compound, symmetry, case, method, result, measured
tetragonal copper zinc oxide Cu18Zn2O15, I-4, -, r²SCAN+rVV10, bulk modulus 141 GPa, -
orthorhombic intermetallic ScNiPt, Pnma, -, r2SCAN, volume 16.1 Å³ per atom, -
cubic La2O3, -, -, r2SCAN, calculated band gap 3.88 eV, "La2O3 (C-form, Ia-3): optical gap 5.6 eV (film, onset of strong absorption, UV absorption edge)"
cubic indium gallium antimonide InGa3Sb4, P-43m, -, r²SCAN+rVV10, formation energy -0.19 eV per atom, -
orthorhombic intermetallic Mn5OsIrGa, Pmm2, -, r2SCAN, largest atomic moment 3.74 μB; magnetisation 0.39 T; size of the spin polarisation at Fermi level 34 %, -
Cr2Bi3, Immm, -, r²SCAN+rVV10, net magnetic moment 0.00 μB per atom, -
monoclinic Ni4Ge3Si, P21/m, -, PBEsol+DMFT at 600 K with a fixed double counting, "magnetic ions' share of the states at the poorer edge of the gap by DMFT, taken as 0 if there is no gap or a wide band sets it 0.00 %", -
rhombohedral chromium tin telluride Cr2SnTe5, R-3m, -, r²SCAN+rVV10, largest atomic moment 3.18 μB; magnetisation 0.00 T; size of the spin polarisation at Fermi level 0.00 %; lead of parallel spins over the best other order -13 meV per magnetic atom, -
BeAl2O4, P-3m1, -, HSE06, calculated band gap 8.37 eV, "BeAl2O4 (chrysoberyl, Pnma): band gap 9.0 eV (single crystal)"
rhombohedral strontium phosphide Sr2P, R-3m, -, r2SCAN, density 2.75 g/cm³; cohesive energy 3.35 eV/atom; states at Fermi level 0.32 per eV per atom, -
trigonal Sb3Te2S, P-3m1, -, vdW-DF3-opt2, net magnetic moment 0.00 μB per atom, -
monoclinic LuMnBO5, P21/c, -, r²SCAN+U, volume 10.4 Å³ per atom, -
NiCoScF7, C2221, -, r²SCAN+U, volume 12.1 Å³ per atom, -
Re4Sb2Se11, P1, -, optB86b-vdW, volume 24.7 Å³ per atom, -
trigonal MgSiF6, P-31c, -, HSE06, calculated least direct gap 10.51 eV, -
triclinic GeNbO4, P1, NSP calculation, r2SCAN, formation energy -2.32 eV per atom, -